When the aqueous species Sb(O2)(OH)5²⁻ (octahedral, singlet, ligand bound by 1 O; ligand, in any protonation state: peroxide) is calculated with B3LYP-D4/C-PCM with no outer waters, the d(Sb–O_ligand) is 2.047 Å, the length of the shortest Sb–OH bond is 2.010 Å and the maximum Sb–OH bond distance is 2.044 Å.